DFT results

Q: What does ωB97X-D3(BJ) give for the gas-phase insertion NiCl2 + SiCl2 → Ni(SiCl3)Cl?
A: The Ni-Cl distance (reacting bond in the first reactant) is 2.07 Å, the Ni-Cl Mayer bond order (reacting bond in the first reactant) is 1.15 and the Hirshfeld charge on the Ni in the first reactant is 0.41 e.

Task: estimate the ωB97X-D3(BJ) result for the product complex of the gas-phase silylation Ni(tmeda)Cl2 + SiH4 → Ni(tmeda)(SiH3)Cl + HCl (triplet; tmeda: tetramethylethylenediamine).
Answer: Ni-Cl distance (bond that the reaction breaks) 3.63 Å, Ni-Cl Mayer bond order (bond that the reaction breaks) 0.06, H-Si distance (bond that the reaction breaks) 4.22 Å, H-Si Mayer bond order (bond that the reaction breaks) 0.00, Ni-Si distance (bond that the reaction forms) 2.35 Å and Ni-Si Mayer bond order (bond that the reaction forms) 0.93